When monoclinic Al2In2BP5 in Cm is calculated with DFT (r2SCAN), the harmonic average of the effective mass of holes over crystal directions is 0.288 m₀. When cubic ordered ZnTe0.25Se0.75 in P-43m is calculated with DFT (PBE), the harmonic average of the effective mass of holes over crystal directions is 0.196 m₀, the Voigt–Reuss–Hill shear modulus is 26.31 GPa, the Young's modulus (Voigt–Reuss–Hill average) is 67.61 GPa, the largest normal-mode wavenumber at the simulation cell's Brillouin-zone center is 187.6 cm^-1 and the energy of mixing ΔE_mix (reference states: ZnTe and ZnSe, both in space group F-43m) is 17.40 meV/atom.